Computed values

- PbO2 (Pnma), +0.75% biaxial strain in the (010) plane: TASK (remark: doubtful: the gap is so narrow that the bands may be crossed or inverted) calculated smallest direct gap 0.316 eV
- C2Cl4N3As (Cmcm): rVV10 volume 19.7 Å³ per atom
- C7H3F2As (P21/m), at 2 gigapascals: r2SCAN+rVV10 hole mass (harmonic mean over directions) 2.217 m_e
- NaSbTe2 (C2/c): PBEsol density 5.389 g/cm³, mean distance to the nearest neighbour 2.938 Å, lattice constant a 8.641 Å, lattice constant b 8.882 Å, lattice constant c 7.674 Å, β of the conventional cell 123.2 ° [measured: NaSbTe2 (cubic, Fm-3m): density 5.24 g/cm³ (calculated from lattice parameters; quenched, metastable)]
- C6H12AgN2O8 (P-1), -2.4% biaxial strain in the (001) plane: HSE06+D3(BJ) density of states within about 0.4 eV of the Fermi level 0.096 states/eV per atom
- Cd3Zn3S2Se4 (Pm), +0.8% (001) biaxial strain: PET-MAD-S 1.6 (machine-learned potential) volume 24.8 Å³ per atom
- CrC (Fm-3m), -1% (001) biaxial strain: MACE-MPA-0 (machine-learned potential) (remark: without LO-TO splitting) top optical phonon 267 cm⁻¹
- InSb3S2Te4 (Pm), +2% (001) biaxial strain: vdW-DF-C09 calculated smallest direct gap 0.652 eV